First-principles data

When Al substituting for Sn (site 2 of 3) in Sn3GeSi6 [R3m] (1 in 12) is calculated with DFT-PBEsol, the calculated E_gap (HOMO-LUMO) is 0.000 eV.

We ran r²SCAN+rVV10 on neutral V_{O} (next to 1 Mn) in MnY₂AsO₈ [I-4m2] (36-atom cell) and found that its calculated E_gap (HOMO-LUMO) is 0.611 eV.

We ran PBEsol+SOC on Fe_{Ga} in chalcopyrite GaAgSe₂ (25% Fe) (remark: doubtful: the moment doesn't fit the electron count, so bands are partly filled on this k-mesh) and found that its calculated E_gap (HOMO-LUMO) is 0.000 eV.

When Li_{Hg} (site 1 of 8) in ordered HgSe₀.₅Te₀.₅ [R3m] (4.17% Li) is calculated with DFT-HSE06, the calculated E_gap (HOMO-LUMO) is 0.000 eV.

We ran DFT (LDA) on neutral S_{Se} (site 2 of 5) in ordered MoS₀.₅Se₁.₂₅Te₀.₂₅ [P3m1] (36-atom cell) and found that its calculated E_gap (HOMO-LUMO) is 0.071 eV.

When MnCsO₆At [P312] is calculated with HSEsol, the calculated E_gap (HOMO-LUMO) is 1.972 eV and the largest local spin magnetic moment μ_spin is 2.895 Bohr magnetons.

When Se_{Te} (site 3 of 4) in ZnCd₅Te₆ [R3] (1 in 12) is calculated with B3LYP, the calculated E_gap (HOMO-LUMO) is 1.841 eV.

When Ga_{Sn} (site 3 of 4) in Sn₄Si₄CGe₇ [Cm] (25% Ga) is calculated with PBEsol+D3(BJ), the calculated E_gap (HOMO-LUMO) is 0.000 eV.